{"compound": "bare (110)-oriented tungsten surface", "system": "surface W atom (bonded to 10 W, and to Cl of the adsorbate; level with the adsorbate-free surface's top heavy atom; one of 6 alike) beside reacted InCl3 (split into In (on W) and 3 × Cl (on W)), adsorption density 0.88 nm⁻²", "method": "r2SCAN on r2SCAN+rVV10 geometries", "remark": "other products may be lower", "Bader charge of W (ground state) [e]": 0.11, "Bader charge of W (with the core hole, counting its charge) [e]": -0.45, "range of the initial-state W 4f7/2 shifts over the like atoms (highest less lowest) [eV]": 0.10}